First-principles data

We ran GFN1-xTB (tight binding) on Ge7Si3 (#160) and found that its shear modulus (Hill average) is 37.19 GPa, its Young's modulus (Hill average) is 95.43 GPa, its elastic constant C11 is 127.9 GPa, its elastic constant C12 is 49.06 GPa and its elastic constant C13 is 43.24 GPa.
We ran SevenNet-l3i5 (machine-learned potential) on Sn7Si9 (#160) and found that its shear modulus (Hill average) is 25.04 GPa, its Young's modulus (Hill average) is 65.05 GPa, its elastic constant C11 is 88.72 GPa, its elastic constant C12 is 35.53 GPa, its elastic constant C13 is 34.56 GPa and its elastic constant C33 is 98.26 GPa.
When KLaRu2O6 (Amm2) is calculated with MACE-MPA-0 (machine-learned potential), the shear modulus (Hill average) is 61.75 GPa, the Young's modulus (Hill average) is 161.9 GPa, the Poisson's ratio (Hill average) is 0.311, the longitudinal speed of sound in a polycrystal is 6.007 km/s, the transverse speed of sound in a polycrystal is 3.144 km/s and the elastic Debye temperature is 449.3 K.
When Ga6P2AsSb3 (#25) is calculated with DFT-r2SCAN, the shear modulus (Hill average) is 41.98 GPa, the Young's modulus (Hill average) is 103.7 GPa, the Poisson's ratio (Hill average) is 0.236, the Vickers hardness (empirical estimate) is 6.339 GPa and the longitudinal speed of sound in a polycrystal is 4.856 km/s.
We ran PET-MAD-S 1.6 (machine-learned potential) on Mg2STe (#156) and found that its shear modulus (Hill average) is 16.51 GPa, its Young's modulus (Hill average) is 44.01 GPa, its elastic constant C11 is 67.76 GPa, its elastic constant C12 is 33.97 GPa, its elastic constant C13 is 29.83 GPa and its elastic constant C33 is 72.59 GPa.
When Sr2HfSiO6 (#225) is calculated with DFT-PBEsol, the shear modulus (Hill average) is 120.3 GPa, the Young's modulus (Hill average) is 299.9 GPa, the elastic constant C11 is 351.9 GPa, the elastic constant C12 is 119.6 GPa and the elastic constant C44 is 123.2 GPa.
When L12 MnNi3 is calculated with PET-OMat-S (machine-learned potential), the shear modulus (Hill average) is 90.45 GPa, the Young's modulus (Hill average) is 232.0 GPa, the elastic constant C11 is 246.6 GPa, the elastic constant C12 is 143.7 GPa and the elastic constant C44 is 131.9 GPa.
When Mg3SnO (Pm-3m) is calculated with r2SCAN+rVV10, the shear modulus (Hill average) is 54.61 GPa, the Young's modulus (Hill average) is 133.4 GPa, the elastic constant C11 is 142.1 GPa, the elastic constant C12 is 48.61 GPa and the elastic constant C44 is 60.61 GPa.
We ran PET-OMat-S (machine-learned potential) on Ni4TiAl3 (#229) (cell parameters taken from Ni4Al3Sn) and found that its shear modulus (Hill average) is 52.33 GPa, its Young's modulus (Hill average) is 137.7 GPa, its elastic constant C11 is 164.2 GPa, its elastic constant C12 is 105.2 GPa, its elastic constant C44 is 76.79 GPa and its Poisson's ratio (Hill average) is 0.316.
When TaNb4CN4 (Amm2) is calculated with PET-OMAD-S (machine-learned potential), the shear modulus (Hill average) is 182.2 GPa, the Young's modulus (Hill average) is 453.2 GPa, the Poisson's ratio (Hill average) is 0.243, the longitudinal speed of sound in a polycrystal is 7.496 km/s, the transverse speed of sound in a polycrystal is 4.365 km/s and the elastic Debye temperature is 652.7 K.
In experiments on Si (Fd-3m), the shear modulus is 66.2 GPa, the Young's modulus is 165 GPa, the Poisson's ratio is 0.28 (diamond cubic, 300 K, (100) orientation) and the Vickers hardness is 11.7 GPa (175 g load). We ran GFN1-xTB (tight binding) on diamond cubic Si (Fd-3m) and found that its shear modulus (Hill average) is 47.07 GPa, its Young's modulus (Hill average) is 119.0 GPa, its energy relative to the C2/m structure is -86.29 meV/atom, its Poisson's ratio (Hill average) is 0.264 and its Vickers hardness (empirical estimate) is 7.108 GPa.
Measurements on CdTe (F-43m) find a shear modulus of 14 GPa (polycrystal, 298 K), a Young's modulus of 36.5 GPa (polycrystal, 298 K, hot-pressed), a Poisson's ratio of 0.41 (zincblende) and a longitudinal speed of sound of 3.4 km/s (zincblende, 300 K). We ran DFT (LDA) on CdTe and found that its shear modulus (Hill average) is 13.82 GPa, its Young's modulus (Hill average) is 37.69 GPa, its energy relative to the wurtzite structure is -3.24 meV/atom, its Poisson's ratio (Hill average) is 0.364 and its longitudinal speed of sound in a polycrystal is 3.279 km/s.
When Sn3Si7 (#160) is calculated with DFT-PBEsol, the shear modulus (Hill average) is 41.19 GPa, the Young's modulus (Hill average) is 103.3 GPa, the elastic constant C11 is 125.2 GPa, the elastic constant C12 is 44.13 GPa, the elastic constant C13 is 35.97 GPa and the elastic constant C33 is 148.7 GPa.
When Ga4Al2N3P3 (#8) is calculated with MACE-MPA-0 (machine-learned potential), the shear modulus (Hill average) is 42.81 GPa, the Young's modulus (Hill average) is 111.3 GPa, the Poisson's ratio (Hill average) is 0.300, the Vickers hardness (empirical estimate) is 6.464 GPa, the longitudinal speed of sound in a polycrystal is 6.006 km/s and the transverse speed of sound in a polycrystal is 3.212 km/s.
When Al3PAs2 (#119) is calculated with GFN1-xTB (tight binding), the shear modulus (Hill average) is 31.24 GPa, the Young's modulus (Hill average) is 81.30 GPa, the elastic constant C11 is 118.0 GPa, the elastic constant C12 is 32.11 GPa, the elastic constant C13 is 54.63 GPa and the elastic constant C33 is 95.24 GPa.
When L12 Fe3Au is calculated with EAM (force field), the shear modulus (Hill average) is 40.82 GPa, the Young's modulus (Hill average) is 111.0 GPa, the elastic constant C11 is 156.1 GPa, the elastic constant C12 is 118.5 GPa, the elastic constant C44 is 68.08 GPa and the Poisson's ratio (Hill average) is 0.359.